Calculated properties

Compound  Symmetry  System  Theory  Remark  Result
PtPdSe2S2  -  sheet, +1.5% uniaxial strain along a shortest lattice vector, other dimensions held  r²SCAN  doubtful  ionization potential 5.92 eV
Hf-Co-Al compound HfCo4Al8  I4/mmm  (110) plane strained biaxially by +4.5%  PBEsol  -  strain normal to the (110) plane -2.553 %